Within harmonic transition-state theory on RPBE//rev-vdW-DF2, the elementary step Si2H6_ad → 2 SiH3_ad on Mo(321) with a Si precoverage of 5.4 × 10¹⁴ atoms/cm² (supercell area of 1.11 nm²) (remark: the barrier may be far too high, as the top wasn't joined to the reactant; no saddle, as the path falls straight to the products; further bonds break past the saddle) is found to have a log10 of the reactive sticking coefficient at 300 °C of 0.0.
an S vacancy with added 2 H near the interface of amorphous HfO2 on monolayer MoS2 (1.5 Å into the monolayer MoS2 from interface 1) was studied in r2SCAN+rVV10 (remark: one site in one model; shallow levels aren't counted; the passivant doesn't stay bonded at the defect; its depth differs with its charge; a broken-symmetry spin state), where its equilibrium charge state at EF = E_VBM of monolayer MoS2 equals 2 e and its charge state with the lowest formation energy for EF at the CBM of ML MoS2 equals 0.00 e.
Zn diffusion along the (21-31) twin boundary in hcp Ru was studied in RPBE (remark: the same calculation in r2SCAN missed its lab check), where its Q = E_f + Em along [-12-1-3] (E_f = 0 if no defect must form) equals 2.36 eV, its activation energy including any defect formation (in the plane, perpendicular to [-12-1-3]) equals 2.70 eV, its activation energy difference relative to bulk diffusion, along the easiest direction equals -2.04 eV and its minimum Qgb plus segregation energy, relative to lattice diffusion equals -2.61 eV.
Within LAK on r2SCAN geometries, a Zn atom (bonded to 4 O; 2.31 Å from the defect) at an O vacancy (charge +2; the missing O was bonded to 1 In, 1 Ga and 1 Zn; nearest metals In at 2.1 Å, Zn at 2.3 Å, Ga at 2.6 Å, Ga at 3.7 Å and Ga at 3.9 Å) in a-In–Ga–Zn–O with cation ratio In:Ga:Zn = 1:2:1 (remark: such values missed their lab check; a learned potential made the glass; the sign means little, as η is near 1) is found to have an electric quadrupole interaction constant C_Q(⁶⁷Zn) of -36.9 MHz.
Within DFT-HSE06, the (Cr_i–Zn_Si) defect complex in diamond cubic Si (minimum-energy configuration at every charge state) is found to have an Ω_rel at q = 0 of 9.8 Å^3, a lowest (most negative or least positive) strain derivative of the formation energy among defect orientations, (001) biaxial tension, q = 0 of -96 meV/%, a biaxial strain coefficient of the defect formation energy ((001) plane, tensile positive), highest value over all orientations, charge state 0 of -34 meV/%, a minimum ∂E_form/∂ε over orientations, uniaxial tension along [110] with lateral relaxation, charge state 0 of -57 meV/% and a strain derivative of the defect formation energy for uniaxial stress along [110] (tensile strain positive), charge state 0, maximum over defect orientations of 11 meV/%.
the aqueous cleavage of the Si-Si bond of SiH(SiH3)2-SiH3 (a cluster model of silicon) by water (4 further explicit waters, in pure water, direct path with no adduct) was studied in LC-ωPBE-D3(BJ)/SMD//B3LYP-D4 (remark: this method missed its lab check), where its Gibbs free energy barrier at 25 °C (largest rise from the reactants or any preceding minimum) equals 158.9 kJ/mol and its log10 k (Eyring, per bond, k in s⁻¹, 25 °C, pure water) equals -15.0.
Within HISS, C substituting for N near the pseudomorphic Al0.25Ga0.75N/GaN(0001) interface (Al0.25Ga0.75N/GaN interface 1, gallium-polar (0001) orientation of the GaN, 4.2 Å into the GaN) (remark: one site in one model; the same calculation in HSE06 missed its lab check) is found to have a +1/0 CTL relative to the GaN VBM of 0.42 eV and a 0/-1 CTL relative to the GaN VBM of 1.11 eV.
An O atom (bonded to 1 In and 2 Ga; 2.70 Å from the defect) at an O vacancy (charge 0; the missing O was bonded to 2 Ga and 1 Zn; nearest metals Ga at 1.3 Å, Zn at 1.9 Å, Ga at 2.7 Å, Zn at 2.8 Å and In at 3.4 Å) in a-In–Ga–Zn–O with cation ratio In:Ga:Zn = 2:1:2 was studied in DFT-r2SCAN (remark: not checked against measurements; a learned potential made the glass; includes a lasting rearrangement of the glass; with the core hole its sign may differ), where its initial-state O 1s binding energy relative to the average for oxygen in the defect-free film equals 0.26 eV and its initial-state contribution to the O 1s binding energy shift, referenced to the same atom with no defect present equals -0.28 eV.
CH3C(O)2CHC(CH)O* dissociation to CH3C(O)2CHC(C)O* + H* at the (100) surface of iridium was studied in harmonic transition-state theory on RPBE//rev-vdW-DF2, where its log10 of the forward rate coefficient in s⁻¹ at 200 °C equals 4.8, its log10 of the forward rate coefficient in s⁻¹ at 300 °C equals 6.3, its log10 of the forward rate coefficient in s⁻¹ at 400 °C equals 7.4 and its base-10 logarithm of the per-site reverse rate constant in s⁻¹ at 300 °C and unit coverages equals 2.8.
A C atom (bonded to 3 H and C; one of 2 alike) of intact adsorbed 3-hexyne on pristine copper (111) substrate (areal coverage of 0.67 per square nanometer) was studied in RPBE ΔSCF on r2SCAN+rVV10 geometries (remark: not checked against measurements), where its core-level C 1s binding-energy shift (relative to C bonded to 3 H and C in gaseous hexyne, after adding the adsorbate-free surface's work function) equals -1.36 eV.
Ru on Zn's site in wurtzite ZnO in P63mc (net spin 5 μB at charge +1 and 4 μB at charge 0) was studied in HISS + one-dimensional multiphonon theory with HSE06 coupling (remark: such values missed their lab check badly, and real capture can be far faster), where its hole capture cross section by direct multiphonon emission at room temperature for the defect in charge state 0 equals 1.6e-24 cm².
Co_Zr in baddeleyite (O2Zr) (charge +1, spin 2, about C1 symmetry, nucleus: O with 1 Co at 2.02 Å and 3 Zr at 2.17 to 2.51 Å, 2.02 Å from the atom with the most spin) was studied in DFT-HSE06 (remark: a lower, rearranged state exists; the ground state is unsure), where its oxygen-17 hyperfine interaction tensor eigenvalue closest to zero equals -1.70 MHz, its oxygen-17 hyperfine interaction tensor eigenvalue with the middle absolute value equals -4.35 MHz, its largest-magnitude principal value of the ¹⁷O hyperfine tensor equals -7.92 MHz and its core-polarisation term of the isotropic ¹⁷O HFCC equals -0.52 MHz.